Calculated properties

| formula | space group | method | result |
|---|---|---|---|
| Ir | R-3m | r²SCAN | 5d-projected local density of states at the Fermi level per eV per iridium atom 0.97 |
| K2ThMo3O12 | C2/c | r²SCAN | electron effective mass for density of states calculations 6.2 mₑ; effective DOS Nc (T = 300 K) 3.9e+20 cm^-3; energy separation to the next conduction band 0.01 eV; hole effective mass mh* 10 mₑ; density of states effective mass of holes 9.9 mₑ; effective density of states at the valence band edge at 300 K 7.8e+20 cm^-3 |
| Sc-Al compound Sc3Al | P63/mmc, #194 | r²SCAN | avg. Bader vol. (Sc) 15.8 Å³; avg. Bader vol. (Al) 36.8 Å³ |
| cerium magnesium carbide Ce6Mg23C | Fm-3m, #225 | r²SCAN | μ0M 0.11 T; spin polarization at the Fermi level -11 % |
| Y3CoAl3Ge2 | P-62m | r²SCAN | reflectance (λ = 450 nm) 50 %; reflectance (λ = 550 nm) 51 %; reflectance (λ = 633 nm) 49 %; reflectance (λ = 650 nm) 49 % |
| barium yttrium silicide BaYSi2 | Cmcm, #63 | r²SCAN | avg. Bader vol. (Ba) 31.5 Å³; avg. Bader vol. (Y) 20.6 Å³; avg. Bader vol. (Si) 28.1 Å³ |
| Y3RhGa3 | C2/m | r²SCAN | small-sphere absorption in water over the 400–700 nm range 20 μm²/μm³; small-sphere absorption in water over the 700–1350 nm range 6.2 μm²/μm³ |
| PbInIO6 | P312, #149 | r2SCAN with spin–orbit coupling | spin-splitting energy ΔE (VB) 4 meV; CB spin splitting 15 meV; linear spin-splitting coefficient of the conduction band 0.31 eV Å |
| platinum manganese silicide Pt2MnSi | Cmcm, #63 | r²SCAN | Drude plasma frequency 4.73 eV; root-mean-square Fermi velocity 7.54 ×10⁵ m/s; ρ·λ 17.4 ×10⁻¹⁶ Ω m²; lowest Drude plasma frequency 3.82 eV; ħω_p (max) 5.70 eV; product of bulk resistivity and mean free path (ρ0λ) along the optimal axis 11.8 ×10⁻¹⁶ Ω m² |
| Ca-Pd-Ag compound CaPd2Ag10 | Fmmm, #69 | r²SCAN | width of the hyperbolic region 0.00 eV; average interband contribution to Im(ε) in the 800–2500 nm range 32 |
| Ru-Rh compound Ru5Rh | Amm2, #38 | r²SCAN | g(EF) 0.76 per eV per atom |
| LiTl3Th2Te6 | C2/m | r2SCAN+rVV10 | volume 35 Å3/atom |